Formula, Method, Remark, Hopping rate per path for step descent at 25 °C [s⁻¹], Hopping rate per path for step descent at 100 °C [s⁻¹], Hopping rate per path for step descent at 250 °C [s⁻¹], Hopping rate per path for step descent at 400 °C [s⁻¹]
a single Ag adatom at a close-packed step of Ir(100), transition-state theory on RPBE with r2SCAN+rVV10's prefactor, the same calculation in r2SCAN+rVV10 missed its lab check on barriers, 5700, 310000, 2.9e+07, 3.7e+08